DFT results

harmonic transition-state theory on optB88-vdW//rev-vdW-DF2 predicts that the surface reaction HCOOH* → COOH* + H* over Ir(111) in the presence of 1.9 adsorbed acac groups per nm² (1.61 nm² cell, acac: acetylacetonate) (remark: the same calculation in rev-vdW-DF2 missed its lab check on clean surfaces' barriers) has a log10 k_fwd (s⁻¹) at 200 °C of 6.1, a log10 k_fwd (s⁻¹) at 300 °C of 7.0, a log10 k_fwd (s⁻¹) at 400 °C of 7.6 and a 300 °C reverse rate constant per site at unit coverages, log10(k/s⁻¹) of 0.5.
harmonic transition-state theory on r2SCAN+rVV10//rev-vdW-DF2 gives the decomposition of surface-bound N2H4 to surface-bound NH2NH and H on Mo(321) with 7.2 coadsorbed Cl atoms per nm² (1.11 nm² surface supercell) (remark: the same calculation in rev-vdW-DF2 missed its lab check on clean surfaces' barriers) a log10 k_fwd (s⁻¹) at 200 °C of 7.9, a log10 k_fwd (s⁻¹) at 300 °C of 8.8, a log10 k_fwd (s⁻¹) at 400 °C of 9.4 and a 300 °C reverse rate constant per site at unit coverages, log10(k/s⁻¹) of 2.5.
harmonic transition-state theory on rev-vdW-DF2 predicts that the reaction Rh(MeCp)(chd)* + O* → Rh(cyclo[C(CH2)CHCHCHCH])(chd)* + OH* on Rh(111) precovered with 7.6 O per nm² (1.57 nm² cell, chd: 1,3-cyclohexadiene) (remark: this method missed its lab check on clean surfaces' barriers; includes a transfer of charge that depends on the cell, and is probably overstated; the layer has a lower arrangement that the search missed; the layer rearranges into a higher form than its reference, and a lower one may exist; the search may have missed a lower arrangement of the layer; may be too fast, as any rise to the separated fragments isn't counted) has a log₁₀(k1/s⁻¹), forward step, per site with θ = 1 for each adsorbed reactant, T = 200 °C of 1.9, a log₁₀(k1/s⁻¹), forward step, per site with θ = 1 for each adsorbed reactant, T = 300 °C of 3.7 and a log₁₀(k1/s⁻¹), forward step, per site with θ = 1 for each adsorbed reactant, T = 400 °C of 5.0.